Computed values

PBEsol on rescaled r²SCAN geometries gives CuAl2 (copper dialuminide) (I4/mcm) (remark: not checked against measurements) a bulk ballistic conductance per unit area along [001] at room temperature of 1.14 ×10¹⁵ S/m².